Calculated properties

(10-10) hexagonal Fe1 Ga3 Ge2 La3 surface (No. 189), 6.2 Å thick film by HSE -> theoretical band gap 0.0 eV
LuTlPo2 (R-3m), (11-20) surface, 4.4 Å film by WC -> electron affinity 3.5 eV
triclinic O8 Se2 Sr1 U1 (No. 2), neutral V_O defect (site 8 of 8), 24-atom host supercell by GGA-PBEsol -> mean outward shift of the defect site's first shell of neighbours 0.242 Å, largest shift of a host atom 0.305 Å
(001) orthorhombic Ru1 V11 surface (No. 71), 6.2 Å thick film by HSE -> work function 5.0 eV
trigonal Ag3 Al5 (No. 156), Zn_Ag defect (site 2 of 6), with 5.56% zinc by r²SCAN -> lattice constant a 2.893 Å, lattice constant c 36.04 Å, mean distance from the doped site to its 12 nearest neighbours 2.851 Å, change in volume per atom -0.531 %
(100) tetragonal Ag1 O3 Ta1 surface (No. 127), 11.0 Å thick film by DFT-LDA -> electron affinity 4.4 eV
trigonal N6 Ti1 Zr5 (No. 164), Hf_Ti defect, 1 of 4 replaced by HISS -> density of states within about 0.4 eV of the Fermi level 0.269 states/eV per atom
tetragonal Ir4 Mg2 Si4 Sr1 (No. 121), neutral V_Ir defect, 33-atom cell, μ_i = μ_i(pure element) by r²SCAN (remark: doubtful: it includes the strain energy of another functional's geometry) -> defect formation energy 2.6 eV